Simulation summary

| formula | case | functional | remark | result |
|---|---|---|---|---|
| aqueous cleavage of the Ge-Si bond of GeH-Si at a corner of a ten-atom cage cut from silicon and capped with H, as on a (111) face, with Si elsewhere (a cluster model of SiGe) by water | +3 explicit H2O, pure H2O, direct, no adduct | r2SCAN-D4/SMD//B3LYP-D4 | this method missed its lab check; the change with temperature is unreliable; ωB97M-V's barriers for Ge and SiGe are far above those from measured etch rates | log10 of the Eyring rate per bond in s⁻¹ (80 °C, in pure water) -16.5; log10 of the Eyring rate per bond in s⁻¹ (160 °C, in pure water) -12.5 |
| ethylenediamine-assisted Si–O hydrolysis step in the aqueous etching of SiO2 (modeled by the Si(OH)2F-OSi(OH)3 cluster) | 3 additional explicit H₂O, etchant at 1 mol L⁻¹, associative reaction path | LC-ωPBE-D3(BJ)/SMD//B3LYP-D4 | this method missed its lab check; the change with temperature is unreliable | log10 of the Eyring rate per bond in s⁻¹ (80 °C, 1 mol/L of etchant) 6.0 |